* CuIn₂LiS₄ (I4̄): r²SCAN+rVV10 computed electronic band gap 1.16 eV
* O₅PSb (C2/c): r2SCAN computed electronic band gap 3.70 eV